First-principles data

PBEsol run on monoclinic RuCoSi₂ [P2₁, #4] finished: minimum first-shell coordination distance d_min of Co = 2.303 Å, distance from cobalt to the furthest atom in its first coordination sphere = 2.837 Å
PBE run on tetragonal Na₃NbO₈ [I4̄2m, #121], (001) plane strained biaxially by +2% finished: ΔE vs. the undeformed cell = 3.318 meV/atom, mean in-plane normal stress in the tension-positive convention = 2.107 GPa